Calculated properties

Compound  Space group  Case  Functional  Remark  Result
amorphous InGaZnO4 with 6.9 OH/nm²  -  band of the O-H stretch of hydrogen-bonded OH bonded to Hf and In (one mode per cell) at the reacting site before the step O-H* + O-HfCl3* → (O)2HfCl2* + HCl (earlier: HfCl4 binds at O-H and loses Cl as HCl), A_cell = 1.2 nm²  r2SCAN+rVV10  one small patch, and a learned potential made the glass  d_avg of the bonds involved in the stretching mode 1.002 Å; longitudinal interatomic force constant (Cartesian IFC) of the bond 31.3 eV/Å²; H···O hydrogen bond distance 1.61 Å
H2O adsorbed on Ru(0001) precovered with 1.9 (MeCp) per nm²  -  1.59 nm² cell  optB88-vdW//rev-vdW-DF2  the same calculation in rev-vdW-DF2 missed its lab check on clean surfaces  adsorption energy ΔE_ads (exothermic negative) -0.54 eV
surface reaction CH3CH2I_ads → CH2CH2I_ads + H_ads on single-crystal Pt(111)  -  -  optB88-vdW//rev-vdW-DF2  the same calculation in rev-vdW-DF2 missed its lab check; further bonds break past the saddle  transition-state energy relative to the adsorbed reactant 0.29 eV; apparent activation energy relative to the gas-phase reactant -0.90 eV
the reaction CH3CH(CH3)OH* → CH3CH(CH3)O* + H* on Ir(111) precovered with 2.9 PF3 per nm²  -  1.03 nm² cell  harmonic transition-state theory on RPBE//rev-vdW-DF2  may be too fast, as any rise to the separated fragments isn't counted  log10 of the forward rate constant in s⁻¹ at 200 °C 4.3; log10 of the forward rate constant in s⁻¹ at 300 °C 5.7; log10 of the forward rate constant in s⁻¹ at 400 °C 6.7
bare W(110) surface  -  ordered monolayer of the carboxylic acid C12H24O2 (R-COOH → RCOO* + ½ H2, R = undecyl), 4.72 molecules per square nanometre, with 1 in the computational cell  BEEF-vdW on rev-vdW-DF2 geometries  not checked against measurements; a carboxylate has bent over, and binds through its carbon too  reaction energy per molecule relative to the uncoated surface and gas-phase molecules (negative = favorable) -2.29 eV
amorphous Ga-Zn oxide (Ga:Zn = 1:2)  -  Zn atom (bonded to 4 O; 3.95 Å from the defect) at an O vacancy with one H 2.8 Å away (charge -1; as H on metal; the missing O was bonded to 3 Ga; the metals nearest to the vacant site are Ga at 1.5 Å, Ga at 1.6 Å, Ga at 2.5 Å, Zn at 3.3 Å and Zn at 3.7 Å)  r²SCAN  such values missed their lab check; a learned potential made the glass; metals trap two of the electrons, and in HSE06 such forms are almost never as stable as charge +1  nuclear quadrupole coupling constant C_Q of ⁶⁷Zn 28.9 MHz; quadrupolar asymmetry parameter ηQ 0.46
silylated SiO2 (α-cristobalite, (101) face) with 2.4 –OSi(CH₃)₃ and 2.4 residual OH per nm²  -  Cl atom (bonded to Nb; Cl-Nb 2.27 Å) of intact adsorbed NbCl5, at a coverage of 0.61/nm²  PBEsol ΔSCF on r2SCAN+rVV10 geometries  not checked against measurements; one of several forms of this termination  Cl 2p3/2 chemical shift referenced to gas-phase NbCl5, mean of 5 Cl bonded to Nb -1.33 eV
Ni  No. 225  S_{i}, FM, lowest-energy site, S coordinated by 6 Ni, relative to S2 gas  r2SCAN on rescaled RPBE geometries  not checked against measurements; this functional tends to overestimate metals' moments  solution energy E_sol excluding zero-point energy 1.88 eV; E_sol incl. RPBE ZPE 1.94 eV
beta-Si3N4  No. 176  C_{N}–C_{Si} complex, charge-state-specific ground-state geometry  DD-r2SCAN  the supercell may bias an open shell's anisotropy; not checked against measurements  rate of change of formation energy with (001) in-plane biaxial tensile strain at charge 0 116 meV/%; dE_f/dε for uniaxial stress ∥ [100] (ε > 0 in tension, q = 0, min. over orientations) 11 meV/%; dE_f/dε for uniaxial stress ∥ [100] (ε > 0 in tension, q = 0, max. over orientations) 52 meV/%
surface reaction Si2H6_ads → SiH3SiH2_ads + H_ads on Rh(211) with 5.6 × 10¹⁴ cm⁻² of preadsorbed Cl  -  lateral cell area: 1.07 nm²  optB88-vdW//rev-vdW-DF2  not checked against measurements; an adsorbed state may be short-lived; only a state on top of the layer, and a chemisorbed one may have been missed; it may split as it lands; a bond is so stretched that an adsorbate may be little more than its pieces  energy of reaction with all species adsorbed separately -1.64 eV
zinc-blende GaP  No. 216  Ir_{Ga}, spin-polarized, total moment 0 μB at charge state +2 and 1 μB at charge state +1  HSE06  such energies were too low in their lab check  vertical luminescence energy for conduction-band electron capture, initial defect charge +2 1.85 eV; optical ionization energy (vertical) for electron detrapping from charge +1 2.24 eV; optical ionization energy (vertical) for hole detrapping from charge +2 0.41 eV
AlN(0001), with NH2 on three in four of the top Al atoms and NH3 on the rest  -  surface N atom (bonded to 2 H, N and Al; donating an H bond to N; 0.2 Å below the adsorbate-free surface's top heavy atom; one of 2 alike) beside reacted ClF3 (split into ClF2 (with no bond to the surface) and F (on H)), coverage 1.00 per nm²  r2SCAN on r2SCAN+rVV10 geometries  the slab has an unscreened polarization field; other products may be lower  ground-state partial charge on N from Bader analysis -1.11 e; atoms-in-molecules (AIM) charge on N with the core vacancy present and its charge counted -1.04 e; peak-to-peak variation of the initial-state nitrogen 1s shift among like atoms 0.27 eV
fluorinated bixbyite In2O3(111) surface (3.4 bridging F/nm²)  -  F atom (in F5Mo; bonded to Mo, and to In of the surface; F-Mo 1.95 Å, F-surface In 2.23 Å) of reacted MoF6 (split into F5MoO (with O from the slab, on In) and F (on In)), at a coverage of 0.56/nm²  HSE06 ΔSCF on r2SCAN+rVV10 geometries  its lab check passed, but had no case like this; other products may be lower  F 1s binding energy (referenced to the vacuum level of the adsorbate-free surface, calibrated to one measured line) 691.31 eV
PtAl2  No. 225  Rh impurity, rich limits from the elemental reference phases or the onset of spontaneous vacancy formation, neglecting secondary compound phases  RPBE on r2SCAN geometries  the same calculation in r2SCAN missed its lab check  activation energy for Al-vacancy-mediated diffusion at equilibrium under Pt-rich conditions, referenced to the most stable site 1.83 eV; equilibrium Ea for Al-vacancy-assisted diffusion from the ground-state site, Al-rich 6.28 eV
the aqueous cleavage of the Si-Si bond of Si(OH)3-SiH2PH2 (a cluster model of phosphorus-doped silicon) by water  -  3 further explicit waters, in pure water, an alternative to the lowest path found, associative path  LC-ωPBE-D3(BJ)/SMD//B3LYP-D4  this method missed its lab check  largest free energy barrier at 25 °C measured from the reactants or any preceding minimum 111.8 kJ mol⁻¹
MoS2  P63/mmc  2H polytype, in tension along [0001], other stresses relaxed  r2SCAN+rVV10  -  gap between the layers (at 0% tensile strain) 3.103 Å; gap between the layers (at 1% tensile strain) 3.162 Å; gap between the layers (at 2.5% tensile strain) 3.252 Å; gap between the layers (at 5% tensile strain) 3.404 Å; gap between the layers (at 7.5% tensile strain) 3.559 Å; gap between the layers (at 8.8% tensile strain) 3.636 Å